Simulation summary

[PET-OMAD-S (machine-learned potential)] HfTiGe (P4/nmm), +1% (110) biaxial strain: volume = 18 Å3/atom
[PET-MAD-S 1.6 (machine-learned potential)] BaZnGa2Al (I-4m2): volume = 22 Å3/atom
[r²SCAN] In2AsP (Imma): volume = 22 Å3/atom
[r²SCAN] Sc4SbTeSeS (P2/m): volume = 22 Å3/atom